Relaxed structures from a DFT study of these cases:
- an O vacancy with added 2 H near the interface of amorphous Al2O3 on amorphous SiO2
- an O vacancy near the interface of amorphous Al2O3 on amorphous SiO2

They can include metastable forms and reference structures, such as a clean host or a free molecule. Learned potentials proposed many of the starting structures, and made any amorphous part.

A periodic cell (Al52O147Si35, charge +2), relaxed in r2SCAN:
234
Lattice="11 0 0 0 11 0 0 0 24.3453" pbc="T T T"
Al 2.532 2.706 0.008
Al 5.486 0.997 0.084
O 0.934 1.953 0.211
O 3.958 8.941 0.19
O 3.08 6.003 0.276
Si 7.138 7.443 0.253
Si 8.843 5.161 0.406
O 4.066 1.948 0.549
Al 5.972 4.807 0.588
O 2.119 10.55 0.619
Al 10.584 2.912 0.848
Al 0.443 0.361 0.905
Al 9.961 7.686 1.076
O 7.621 4.362 1.182
O 6.113 6.589 1.242
O 8.193 8.289 1.217
O 9.753 1.463 1.385
Al 3.691 10.306 1.443
O 1.841 8.05 1.483
O 5.303 0.008 1.623
O 2.505 3.454 1.622
O 9.502 6.026 1.67
Al 2.584 6.491 1.831
O 5.381 3.969 1.99
Al 4.052 2.889 2.26
O 10.942 3.761 2.39
O 10.583 8.396 2.491
Al 8.593 1.239 2.675
O 0.535 10.856 2.652
Al 1.275 9.191 2.782
O 7.661 10.745 2.829
Al 7.868 9.028 2.866
O 7.07 2.138 3.016
Al 6.996 3.951 2.992
O 3.924 6.68 3.04
Al 5.661 6.735 2.979
O 3.064 9.884 3.034
Al 1.585 3.733 3.087
Al 9.969 5.042 3.072
Al 5.947 0.682 3.192
O 1.714 5.593 3.167
O 4.367 1.658 3.523
O 6.515 8.117 3.6
O 8.573 4.289 3.791
O 6.154 5.337 3.949
O 1.484 2.156 4.046
O 3.278 3.834 3.95
Al 0.29 0.858 4.07
O 9.601 1.426 4.131
O 8.813 8.494 4.245
Al 3.191 5.586 4.281
Al 10.414 7.817 4.265
O 10.23 6.083 4.437
O 1.05 8.486 4.387
Al 3.766 10.249 4.599
O 5.523 10.542 4.551
Al 3.139 2.253 4.898
Al 7.438 8.043 5.367
O 2.988 0.535 5.558
Al 9.069 5.08 5.552
O 3.301 8.867 5.61
O 0.308 10.826 5.556
Al 9.331 2.308 5.658
O 10.607 3.528 5.747
O 4.11 5.651 5.746
Al 6.012 5.763 5.733
O 7.786 6.319 5.753
O 6.606 1.472 6.122
Al 1.509 8.431 6.073
Al 6.476 10.793 6.071
O 5.825 7.546 6.229
O 7.899 9.702 6.189
O 8.23 3.563 6.255
O 1.655 6.773 6.442
O 10.423 8.394 6.437
O 3.111 3.038 6.532
Al 9.697 10.184 6.541
Al 1.659 0.195 6.653
O 9.49 1.019 6.846
Al 4.484 8.492 6.801
O 5.835 4.366 6.879
Al 6.831 2.9 7.026
Al 4.065 4.453 7.14
O 9.914 5.584 7.149
O 5.374 9.974 7.178
Al 10.721 4.042 7.411
O 1.702 9.628 7.512
O 1.235 1.409 7.825
Al 10.087 7.2 7.765
Al 1.805 6.029 7.946
O 1.345 4.341 8.017
Al 2.354 2.845 8.345
O 3.516 5.912 8.337
Al 10.497 1.104 8.412
O 10.038 10.257 8.357
O 3.835 8.429 8.522
O 10.069 2.871 8.603
O 4.045 3.476 8.748
O 6.741 2.629 8.773
O 8.677 7.784 8.784
O 0.507 6.842 8.935
Al 5.78 9.918 8.873
Al 2.401 9.374 9.111
O 7.351 10.66 9.069
Al 4.631 6.891 9.323
Al 8.741 9.568 9.342
O 5.958 5.659 9.441
O 5.022 0.377 9.532
Al 5.588 3.832 9.507
O 8.495 4.969 9.568
Al 7.641 6.433 9.614
O 6.007 8.302 9.686
Al 9.092 3.425 9.949
Al 6.669 1.213 10.031
O 1.722 2.706 10.055
O 2.485 10.837 10.062
O 10.867 0.838 10.337
O 2.014 8.191 10.527
O 8.443 1.748 10.557
Al 0.602 7.043 10.693
Al 1.594 1.176 10.942
Al 4.193 0.047 11.044
O 5.859 2.912 11.03
O 8.962 10.125 10.99
O 4.33 6.982 11.144
Si 9.485 0.604 11.221
O 10.283 3.967 11.267
O 7.586 7.138 11.302
O 10.173 7.733 11.26
Al 1.295 3.784 11.438
Al 5.928 7.99 11.474
O 4.167 9.363 11.574
O 6.018 0.323 11.711
Si 3.218 8.086 11.679
O 2.996 3.979 11.853
O 1.154 5.776 11.902
O 3.121 1.002 12.093
O 7.814 4.072 12.226
Si 8.966 7.358 12.242
O 0.913 2.263 12.461
Si 6.392 3.358 12.516
Si 9.35 4.406 12.593
O 9.713 0.968 12.77
O 9.354 5.954 12.945
O 2.475 7.702 13.039
O 6.06 8.405 13.104
O 5.274 4.324 13.182
Si 6.234 0.546 13.333
Si 3.657 4.064 13.293
Si 1.748 6.286 13.44
O 8.676 8.448 13.364
Si 10.665 2.045 13.526
O 6.718 2.088 13.457
Si 3.359 1.125 13.735
O 9.951 3.486 13.762
O 4.769 0.397 14.007
O 2.855 5.281 14.038
Si 7.263 8.896 14.041
O 3.419 2.687 14.14
O 7.239 10.53 14.067
O 2.218 0.262 14.459
O 0.554 6.511 14.473
O 0.043 1.521 14.976
O 7.167 8.175 15.45
Si 1.146 0.546 15.649
Si 10.993 6.483 16.022
O 9.758 5.453 16.241
O 0.467 10.207 16.166
O 10.427 7.936 16.437
O 1.901 1.277 16.835
O 1.237 6.056 16.935
Si 6.907 7.946 17.02
O 5.449 7.296 17.241
Si 10.779 9.265 17.285
O 7.862 6.755 17.548
O 8.222 1.188 17.606
Si 8.872 5.501 17.623
O 7.065 9.454 17.644
O 1.606 3.62 17.787
O 8.204 4.011 17.805
O 3.153 8.13 17.894
O 3.504 5.53 18.041
O 9.52 9.975 17.976
Si 1.923 5.168 18.093
Si 1.872 2.1 18.208
Si 4.239 6.973 18.234
Si 8.069 10.633 18.195
Si 8.067 2.557 18.536
O 0.741 8.909 18.519
O 9.849 5.93 18.838
O 3.312 1.953 18.927
Si 2.267 8.901 18.997
O 2.808 10.398 19.147
O 0.786 1.437 19.246
O 6.595 2.334 19.209
O 1.278 5.452 19.558
O 7.527 10.91 19.712
O 9.164 2.535 19.753
O 4.703 7.059 19.799
Si 3.428 0.667 19.913
Si 10.794 5.77 20.138
O 4.963 0.371 20.18
Si 6.425 1.028 20.175
O 2.411 8.094 20.383
Si 0.865 1.188 20.872
Si 3.726 7.43 21.047
O 10.034 4.688 21.052
O 2.458 0.977 21.208
Si 9.739 3.132 21.155
O 10.951 6.987 21.154
O 0.173 2.478 21.544
O 0.043 10.951 21.503
O 6.626 1.499 21.682
O 4.433 8.588 21.939
O 3.385 6.17 21.978
O 9.72 8.896 22.242
O 8.681 2.878 22.354
Si 10.925 7.824 22.508
Si 10.025 10.416 22.662
O 8.685 0.29 22.757
Si 7.773 1.616 22.788
O 1.383 8.459 22.826
O 2.708 3.86 23.115
O 5.177 10.79 23.245
Si 3.558 5.214 23.274
Si 5.014 9.22 23.27
O 5.144 4.867 23.475
O 6.396 8.438 23.636
O 7.965 6.241 23.871
O 10.52 7.111 23.919
O 7.001 1.797 24.201
O 9.928 4.163 24.215
O 10.627 10.285 24.172
Al 2.142 8.876 24.268

A periodic cell (Al52O147Si35, charge -2), relaxed in r2SCAN:
234
Lattice="11 0 0 0 11 0 0 0 24.3453" pbc="T T T"
Al 2.365 8.845 0.041
Al 5.381 0.964 0.132
Al 2.531 2.86 0.116
Si 7.175 7.431 0.212
O 1.011 1.994 0.316
O 3.062 6.098 0.312
O 4.197 8.751 0.263
O 4.128 2.145 0.489
Si 8.939 5.199 0.451
Al 6.029 4.813 0.563
O 2.428 10.504 0.553
Al 0.886 0.276 0.796
Al 10.535 2.862 0.879
O 7.683 4.373 1.135
O 6.118 6.557 1.146
O 9.47 1.569 1.201
O 8.136 8.363 1.185
Al 9.908 7.789 1.259
O 1.927 8.089 1.593
O 5.259 0.159 1.726
O 2.619 3.6 1.749
O 9.537 6.089 1.7
Al 2.412 6.405 1.897
Al 4.341 9.662 1.874
O 5.445 4.106 2.036
Al 4.182 2.944 2.158
O 10.922 3.595 2.435
O 0.696 10.893 2.549
Al 8.55 1.32 2.613
O 5.713 8.597 2.628
O 10.6 8.551 2.618
Al 7.445 9.143 2.763
O 7.564 10.87 2.822
O 1.204 5.6 2.883
Al 5.422 6.82 2.863
Al 1.369 9.212 2.908
Al 7.145 4.141 3.002
O 7.102 2.302 3.108
Al 10.316 5.188 3.057
Al 1.556 3.766 3.18
O 3.693 6.558 3.183
O 3.177 9.794 3.185
Al 5.939 0.894 3.273
O 4.435 1.989 3.604
O 8.746 4.442 3.719
O 6.33 5.647 3.838
Al 0.362 0.887 3.969
O 9.661 1.438 3.984
O 1.621 2.101 3.961
O 8.346 8.301 3.957
O 2.883 4.16 4.347
Al 10.277 8.021 4.348
O 10.22 6.277 4.42
O 1.08 8.551 4.539
O 5.518 10.753 4.586
Al 3.032 5.85 4.819
Al 3.847 10.181 4.783
Al 3.158 2.345 4.944
Al 9.453 2.412 5.461
O 10.802 3.523 5.492
Al 9.172 5.172 5.458
O 0.267 10.928 5.473
O 2.986 0.512 5.569
O 3.579 8.677 5.639
Al 6.237 5.973 5.653
O 6.13 7.832 5.717
Al 7.933 8.195 5.711
O 4.395 5.991 5.931
O 7.965 6.364 5.997
O 9.815 8.562 6.01
O 8.317 3.587 6.078
O 1.903 6.52 6.109
Al 1.909 8.291 6.085
O 7.88 10.011 6.113
Al 6.375 10.879 6.161
Al 9.647 10.389 6.427
Al 1.606 0.158 6.625
O 6.441 1.511 6.589
O 3.447 2.982 6.576
O 9.499 1.218 6.721
O 6.019 4.462 6.692
O 10.198 5.528 6.919
Al 4.797 8.088 6.888
Al 6.978 3.05 7.074
Al 0.015 4.019 7.161
Al 4.334 4.488 7.234
O 5.275 9.888 7.155
O 1.718 9.563 7.4
O 1.23 1.502 7.681
O 1.611 4.321 7.746
Al 2.022 6.072 7.95
Al 9.81 6.727 8.112
O 3.215 7.677 8.143
Al 2.569 2.838 8.236
O 9.943 10.454 8.21
Al 10.469 1.29 8.317
O 10.074 3.107 8.414
O 5.766 7.252 8.389
O 8.564 8.023 8.494
O 0.505 6.936 8.643
O 4.322 3.437 8.763
Al 5.427 10.298 8.818
O 7.157 3.232 8.877
O 8.576 5.596 8.903
Al 2.462 9.183 9.109
Al 4.3 6.494 9.221
Al 7.33 6.818 9.154
Al 8.727 9.657 9.221
Al 8.774 3.886 9.349
O 7.094 10.373 9.32
O 4.2 9.401 9.627
O 4.985 0.782 9.659
O 1.991 2.724 9.903
Al 5.652 3.646 9.858
O 2.202 10.789 9.971
O 10.772 1.071 10.15
O 5.877 5.38 10.284
Al 6.56 0.858 10.541
Al 0.736 6.579 10.49
O 1.936 8.035 10.591
O 8.217 1.357 10.715
Al 1.526 1.277 10.779
O 9.305 9.971 10.838
O 7.493 7.247 10.921
Al 3.883 10.727 10.909
O 9.206 3.973 10.997
O 4.284 7.095 11.034
O 10.18 7.338 10.957
Si 9.533 0.529 11.123
Al 1.668 4.125 11.066
O 5.92 2.613 11.297
Al 5.911 6.629 11.616
Si 3.097 8.031 11.784
O 5.763 10.879 11.824
O 3.225 4.041 11.913
Si 8.906 7.292 11.902
O 2.988 0.948 11.986
O 0.866 2.526 12.123
O 0.931 5.497 12.246
O 3.583 9.469 12.161
Si 8.908 4.363 12.504
O 9.96 0.881 12.649
O 8.983 5.938 12.783
Si 6.243 2.944 12.886
O 7.38 4.052 12.929
O 2.556 7.302 13.118
O 8.508 8.367 13.059
Si 10.725 2.197 13.241
O 6.07 7.318 13.185
Si 5.919 0.093 13.422
O 9.846 3.519 13.499
Si 3.431 3.77 13.47
Si 3.066 0.862 13.613
O 6.689 1.536 13.576
Si 1.658 6.041 13.592
O 5.043 3.676 13.68
Si 7.121 8.301 13.922
O 4.484 0.296 14.121
O 2.881 2.387 14.128
O 6.659 9.853 14.112
O 2.658 4.954 14.29
O 1.908 10.984 14.342
O 0.559 6.512 14.69
O 0.104 1.78 14.766
O 7.34 7.756 15.435
Si 0.936 0.608 15.479
O 10.996 10.479 16.142
Si 10.997 6.536 16.187
O 9.767 5.506 16.453
O 10.435 8.008 16.565
O 1.817 1.21 16.692
Si 6.941 7.819 16.987
O 1.177 6.138 17.21
O 5.454 7.209 17.244
Si 10.694 9.41 17.309
O 7.076 9.397 17.475
O 8.233 1.148 17.675
O 1.596 3.597 17.717
Si 8.908 5.525 17.831
O 7.836 6.727 17.785
O 3.143 8.057 17.824
Si 1.827 2.044 18.049
O 8.299 3.999 17.985
Si 1.882 5.106 18.213
O 3.47 5.481 18.179
Si 4.231 6.928 18.242
O 9.448 9.899 18.207
Si 7.989 10.57 18.198
O 0.857 9.222 18.405
Si 8.1 2.513 18.621
O 3.259 1.898 18.802
Si 2.337 8.928 18.905
O 0.734 1.39 19.092
O 9.862 6 19.058
O 3.115 10.315 19.066
O 6.595 2.338 19.225
O 1.224 5.209 19.707
O 7.305 10.817 19.659
O 4.676 7.123 19.806
Si 3.417 0.673 19.852
O 9.127 2.409 19.894
Si 6.412 1.062 20.227
Si 10.791 5.667 20.345
O 2.362 8.11 20.309
O 4.897 0.604 20.386
Si 0.797 1.208 20.723
O 2.349 0.87 21.071
Si 3.675 7.487 21.05
O 9.847 4.629 21.157
Si 9.763 3.043 21.26
O 10.803 0.117 21.353
O 0.318 2.594 21.386
O 0.117 6.765 21.453
O 6.812 1.536 21.681
O 4.378 8.652 21.934
O 3.39 6.215 21.982
O 9.974 8.886 22.178
O 8.94 2.578 22.567
Si 10.055 10.425 22.634
Si 0.11 7.825 22.665
O 8.562 0.008 22.853
Si 7.824 1.446 22.921
O 1.601 8.392 22.925
O 2.63 3.971 23.174
Si 3.534 5.295 23.321
Si 5.096 9.163 23.264
O 5.256 10.729 23.286
O 5.107 4.88 23.491
O 6.485 8.339 23.456
O 8.082 6.263 23.866
O 10.827 10.478 24.037
O 10.606 7.329 24.114
O 6.926 1.725 24.224
O 10.056 4.239 24.25

A periodic cell (Al52O147Si35, charge +1, net moment 1 μB), relaxed in r2SCAN:
234
Lattice="11 0 0 0 11 0 0 0 24.3453" pbc="T T T"
Al 2.502 2.792 0.043
Al 5.463 1.043 0.1
O 0.928 2.005 0.238
O 3.961 8.961 0.212
O 3.093 6.056 0.34
Si 7.086 7.467 0.311
Si 8.81 5.181 0.447
O 4.065 2.043 0.525
Al 5.941 4.87 0.641
O 2.128 10.58 0.608
Al 0.448 0.39 0.889
Al 10.547 2.929 0.87
Al 9.917 7.708 1.122
O 7.587 4.39 1.214
O 6.042 6.635 1.299
O 8.146 8.312 1.261
O 9.719 1.467 1.364
O 1.83 8.075 1.49
Al 3.676 10.315 1.462
O 5.245 0.098 1.656
O 2.511 3.51 1.68
O 9.493 6.044 1.692
Al 2.533 6.495 1.909
O 5.355 4.034 2.04
Al 4.064 2.914 2.216
O 10.918 3.746 2.404
O 10.563 8.426 2.514
O 0.517 10.862 2.621
Al 8.566 1.251 2.664
Al 1.25 9.204 2.776
O 7.605 10.774 2.833
Al 7.771 9.05 2.897
O 7.06 2.182 3.014
Al 7.01 4.001 3.027
O 3.049 9.902 3.042
Al 1.552 3.772 3.141
Al 10.027 5.085 3.098
Al 5.538 6.737 3.061
Al 5.915 0.761 3.232
O 1.534 5.653 3.152
O 3.797 6.691 3.188
O 4.357 1.8 3.56
O 6.423 8.14 3.632
O 8.606 4.314 3.795
O 1.468 2.122 4.013
O 6.192 5.37 3.968
Al 0.273 0.85 4.052
O 9.581 1.413 4.114
O 3.033 3.979 4.161
O 8.755 8.482 4.221
Al 10.384 7.862 4.314
O 1.063 8.491 4.367
O 10.208 6.125 4.471
Al 2.898 5.753 4.573
Al 3.753 10.232 4.612
O 5.49 10.597 4.555
Al 3.084 2.298 4.915
Al 7.421 8.03 5.386
O 2.955 0.518 5.53
O 0.279 10.811 5.528
Al 9.327 2.304 5.638
Al 9.076 5.082 5.553
O 3.336 8.818 5.596
O 10.615 3.518 5.709
O 4.193 5.617 5.77
Al 6.025 5.744 5.761
O 7.8 6.319 5.792
Al 1.561 8.348 6.022
O 6.678 1.469 6.082
O 1.823 6.59 6.114
Al 6.478 10.796 6.072
O 7.9 9.7 6.175
O 8.258 3.564 6.269
O 5.847 7.544 6.265
O 10.429 8.35 6.322
Al 9.696 10.195 6.499
Al 1.648 0.136 6.634
O 3.2 2.958 6.582
O 9.492 1.017 6.829
Al 4.501 8.48 6.823
O 5.89 4.338 6.903
Al 6.867 2.875 7.038
O 9.962 5.577 7.141
Al 4.122 4.423 7.152
O 5.371 9.976 7.171
Al 10.73 4.011 7.386
O 1.702 9.542 7.456
Al 10.075 7.222 7.703
O 1.244 1.363 7.794
Al 1.822 5.996 7.797
O 1.382 4.305 7.881
Al 2.392 2.821 8.317
O 3.518 5.922 8.256
O 10.039 10.214 8.299
Al 10.515 1.083 8.388
O 3.824 8.413 8.52
O 10.09 2.848 8.581
O 0.636 7.079 8.639
O 8.658 7.757 8.714
O 6.723 2.562 8.77
O 4.065 3.5 8.772
Al 5.761 9.882 8.877
Al 2.303 9.241 9.122
O 7.338 10.618 9.062
Al 4.606 6.854 9.314
Al 8.74 9.533 9.298
O 5.948 5.637 9.422
O 4.992 0.333 9.531
Al 5.614 3.807 9.518
O 8.433 4.883 9.479
Al 7.644 6.382 9.556
O 5.999 8.267 9.672
Al 9.095 3.383 9.928
Al 6.65 1.168 10.041
O 1.778 2.671 10.009
O 2.429 10.734 10.06
O 10.871 0.823 10.28
O 8.441 1.695 10.535
Al 0.689 6.694 10.537
O 2.023 8.034 10.544
Al 1.595 1.168 10.916
O 9.023 10.066 10.941
O 5.876 2.876 11.038
Al 4.143 10.947 11.018
O 4.363 6.915 11.142
O 10.238 7.484 11.093
Si 9.505 0.562 11.179
O 10.212 3.921 11.249
O 7.629 7.074 11.241
Al 1.371 3.886 11.326
Al 5.959 7.895 11.448
O 4.143 9.29 11.594
O 6.029 0.257 11.68
Si 3.219 7.988 11.695
O 3.062 3.965 11.851
O 3.119 0.935 12.078
O 1.115 5.668 12.123
Si 9.047 7.271 12.145
O 7.792 4.065 12.263
O 0.935 2.279 12.384
Si 6.397 3.311 12.534
Si 9.345 4.368 12.591
O 9.766 0.922 12.722
O 9.36 5.914 12.97
O 2.56 7.604 13.097
O 6.125 8.323 13.072
O 5.286 4.253 13.239
O 8.755 8.405 13.244
Si 6.26 0.476 13.293
Si 3.663 4.011 13.316
O 6.742 2.017 13.438
Si 10.709 2.033 13.454
Si 1.778 6.226 13.541
Si 3.385 1.053 13.714
O 9.948 3.435 13.752
O 4.799 0.326 13.98
Si 7.353 8.831 13.965
O 7.288 10.464 14.008
O 3.426 2.608 14.13
O 2.874 5.19 14.134
O 2.268 0.193 14.484
O 0.62 6.557 14.595
O 0.094 1.495 14.904
O 7.269 8.138 15.403
Si 1.172 0.543 15.628
Si 0.005 6.535 16.096
O 0.476 10.23 16.199
O 9.795 5.47 16.302
O 10.379 7.975 16.485
O 1.891 1.313 16.818
Si 6.949 7.963 16.971
O 1.224 6.173 17.074
O 5.473 7.35 17.223
Si 10.778 9.299 17.315
O 8.223 1.222 17.611
O 7.864 6.771 17.567
O 7.109 9.483 17.573
O 1.678 3.684 17.739
Si 8.886 5.529 17.66
O 8.211 4.042 17.845
O 3.211 8.232 17.914
O 9.545 10.033 18.033
Si 1.941 5.219 18.149
O 3.514 5.617 18.104
Si 1.893 2.159 18.172
Si 4.277 7.053 18.246
Si 8.075 10.662 18.183
O 0.749 8.908 18.533
Si 8.063 2.58 18.552
O 3.33 1.981 18.895
O 9.85 5.973 18.883
Si 2.27 8.936 19.015
O 0.795 1.555 19.235
O 6.585 2.354 19.212
O 2.745 10.449 19.206
O 1.267 5.388 19.622
O 7.49 10.916 19.69
O 9.145 2.54 19.783
O 4.749 7.134 19.814
Si 3.413 0.723 19.917
O 4.942 0.395 20.18
Si 6.409 1.043 20.17
Si 10.789 5.772 20.18
O 2.422 8.091 20.38
Si 0.864 1.272 20.854
O 9.97 4.717 21.076
Si 3.752 7.474 21.059
O 2.457 1.086 21.206
Si 9.706 3.157 21.181
O 10.98 6.974 21.204
O 0.049 0.008 21.439
O 0.152 2.529 21.566
O 6.611 1.508 21.68
O 4.427 8.655 21.945
O 3.424 6.229 22.015
O 9.755 8.942 22.186
O 8.651 2.897 22.376
Si 10.927 7.859 22.528
Si 10.045 10.463 22.608
O 8.682 0.306 22.706
Si 7.758 1.619 22.789
O 1.396 8.47 22.84
O 2.66 3.951 23.153
Si 3.551 5.279 23.324
Si 5.007 9.254 23.292
O 5.164 10.823 23.274
O 5.128 4.891 23.516
O 6.379 8.457 23.659
O 7.916 6.265 23.929
O 10.472 7.192 23.941
O 10.655 10.356 24.108
O 7 1.789 24.207
O 9.889 4.186 24.236
Al 2.144 8.888 24.287

A periodic cell (Al52O147Si35, charge -1, net moment 1 μB), relaxed in r2SCAN:
234
Lattice="11 0 0 0 11 0 0 0 24.3453" pbc="T T T"
Al 2.401 8.659 0.049
Al 5.372 0.957 0.124
Al 2.536 2.891 0.127
Si 7.186 7.403 0.207
O 4.224 8.642 0.237
O 2.995 6.144 0.273
O 1.072 1.951 0.384
O 4.108 2.135 0.494
Si 8.959 5.156 0.452
Al 6.046 4.792 0.563
O 2.558 10.35 0.667
Al 1.024 0.218 0.819
Al 10.556 2.814 0.898
O 7.698 4.346 1.147
O 6.125 6.532 1.143
O 9.449 1.561 1.202
O 8.137 8.329 1.196
Al 9.904 7.758 1.264
O 1.912 8.015 1.632
O 5.223 0.16 1.722
O 9.565 6.049 1.699
O 2.641 3.657 1.758
Al 4.166 9.741 1.764
Al 2.409 6.329 1.915
O 5.461 4.085 2.04
Al 4.189 2.937 2.159
O 10.928 3.574 2.446
O 0.713 10.84 2.544
Al 8.537 1.298 2.612
O 10.587 8.517 2.632
O 5.679 8.594 2.625
Al 5.415 6.829 2.849
Al 7.4 9.121 2.756
O 7.544 10.852 2.811
Al 1.358 9.154 2.926
Al 7.144 4.122 3.004
O 1.214 5.57 2.964
O 7.098 2.282 3.129
Al 10.318 5.162 3.075
Al 1.553 3.726 3.198
O 3.694 6.497 3.191
O 3.15 9.758 3.209
Al 5.934 0.864 3.256
O 4.427 1.968 3.599
O 8.745 4.413 3.745
O 6.329 5.65 3.841
O 1.628 2.042 3.924
Al 0.358 0.839 3.954
O 9.664 1.407 3.982
O 8.322 8.309 3.974
O 2.863 4.101 4.382
O 10.191 6.266 4.427
Al 10.247 8.008 4.359
O 1.058 8.523 4.563
O 5.52 10.754 4.603
Al 2.997 5.804 4.804
Al 3.86 10.146 4.771
Al 3.149 2.284 4.926
Al 9.487 2.397 5.451
O 10.867 3.468 5.502
Al 9.146 5.177 5.461
O 0.258 10.904 5.479
O 2.983 0.471 5.566
Al 6.217 5.954 5.651
Al 7.906 8.186 5.718
O 3.591 8.656 5.658
O 6.099 7.801 5.756
O 4.359 5.867 5.941
O 7.948 6.358 6.027
O 9.797 8.531 6.042
O 8.371 3.575 6.112
O 1.901 6.511 6.136
Al 1.918 8.282 6.08
O 7.873 9.997 6.14
Al 6.38 10.887 6.164
Al 9.642 10.372 6.438
Al 1.602 0.14 6.62
O 3.441 2.905 6.577
O 9.5 1.208 6.728
O 6.452 1.499 6.654
O 6.056 4.425 6.684
O 10.211 5.518 6.909
Al 4.802 8.125 6.938
Al 7.031 3.032 7.093
Al 4.36 4.384 7.131
Al 0.028 4.009 7.154
O 5.284 9.9 7.174
O 1.718 9.547 7.409
O 1.24 1.482 7.695
O 1.622 4.317 7.777
Al 2.052 6.067 7.945
Al 9.796 6.717 8.089
O 3.248 7.698 8.144
Al 2.567 2.821 8.23
O 9.955 10.45 8.225
Al 10.473 1.284 8.314
O 10.094 3.105 8.428
O 5.757 7.23 8.418
O 8.574 8.026 8.532
O 4.314 3.489 8.741
O 0.497 6.821 8.729
Al 5.447 10.347 8.822
O 7.167 3.244 8.902
O 8.579 5.597 8.91
Al 2.516 9.21 9.087
Al 7.334 6.821 9.166
Al 8.729 9.674 9.236
Al 4.294 6.5 9.274
O 7.108 10.418 9.335
Al 8.793 3.887 9.362
O 4.242 9.423 9.646
O 4.991 0.824 9.665
O 1.996 2.708 9.912
Al 5.645 3.662 9.852
O 2.235 10.79 9.959
O 10.785 1.072 10.164
O 5.837 5.394 10.3
Al 6.575 0.899 10.547
Al 0.697 6.734 10.546
O 1.957 8.063 10.581
O 8.232 1.41 10.741
Al 1.532 1.235 10.764
O 7.489 7.238 10.941
O 9.289 10.005 10.858
Al 3.918 10.754 10.924
O 9.296 4.024 10.995
O 10.17 7.437 11.01
Si 9.536 0.557 11.14
O 4.274 7.115 11.079
Al 1.686 3.978 11.16
O 5.912 2.639 11.299
Al 5.907 6.636 11.641
Si 3.104 8.074 11.801
O 5.765 10.921 11.828
O 3.267 4.026 11.9
Si 8.883 7.331 11.933
O 2.97 0.962 11.988
O 0.875 2.563 12.142
O 1.007 5.549 12.058
O 3.591 9.505 12.178
Si 8.938 4.396 12.496
O 9.983 0.91 12.661
O 9.02 5.968 12.789
Si 6.26 2.98 12.88
O 7.401 4.087 12.875
O 2.48 7.366 13.111
O 8.486 8.405 13.073
O 6.055 7.35 13.196
Si 10.73 2.22 13.273
Si 5.927 0.134 13.43
O 9.867 3.557 13.505
Si 3.466 3.793 13.469
Si 1.626 6.062 13.524
Si 3.069 0.889 13.621
O 6.702 1.578 13.575
O 5.075 3.738 13.683
Si 7.102 8.336 13.94
O 4.491 0.339 14.12
O 2.906 2.423 14.126
O 6.653 9.89 14.122
O 2.627 4.983 14.211
O 1.915 0.02 14.351
O 0.455 6.425 14.57
O 0.119 1.807 14.786
O 7.343 7.774 15.431
Si 0.944 0.623 15.504
Si 10.939 6.514 16.102
O 0.017 10.47 16.127
O 9.712 5.497 16.413
O 10.407 8.005 16.436
O 1.808 1.224 16.721
Si 6.917 7.838 16.979
O 1.157 6.147 17.09
O 5.425 7.239 17.193
Si 10.675 9.368 17.255
O 7.04 9.415 17.454
O 8.218 1.155 17.665
O 1.616 3.635 17.668
Si 8.873 5.531 17.809
O 7.796 6.73 17.77
O 3.162 8.151 17.833
O 8.274 4.005 17.994
Si 1.847 2.097 18.058
Si 1.863 5.156 18.141
O 3.442 5.547 18.108
O 9.427 9.875 18.132
Si 4.217 6.98 18.212
Si 7.982 10.569 18.169
O 0.794 9.101 18.376
Si 8.087 2.51 18.628
O 3.291 1.939 18.782
Si 2.281 8.944 18.921
O 9.852 6.048 18.996
O 0.757 1.512 19.14
O 2.903 10.398 19.123
O 6.597 2.313 19.261
O 1.207 5.277 19.634
O 7.34 10.79 19.649
O 4.679 7.12 19.775
Si 3.401 0.727 19.857
O 9.131 2.408 19.884
Si 6.411 1.003 20.219
O 4.899 0.509 20.297
Si 10.776 5.72 20.288
O 2.364 8.101 20.305
Si 0.828 1.291 20.766
Si 3.688 7.479 21.026
O 2.405 1.052 21.111
O 9.839 4.668 21.082
O 10.931 0.091 21.338
Si 9.707 3.094 21.251
O 0.083 6.807 21.414
O 0.234 2.598 21.494
O 6.763 1.4 21.706
O 4.406 8.63 21.91
O 3.402 6.205 21.958
O 9.977 8.931 22.213
O 8.769 2.74 22.513
Si 10.156 10.471 22.639
Si 0.094 7.834 22.656
O 8.708 0.143 22.881
Si 7.813 1.486 22.915
O 1.601 8.366 22.919
O 2.6 3.987 23.176
Si 3.514 5.305 23.309
Si 5.111 9.116 23.257
O 5.227 10.687 23.32
O 6.519 8.316 23.439
O 5.074 4.873 23.525
O 8.095 6.223 23.875
O 10.976 10.491 24.019
O 10.599 7.324 24.108
O 6.906 1.731 24.222
O 10.082 4.191 24.261
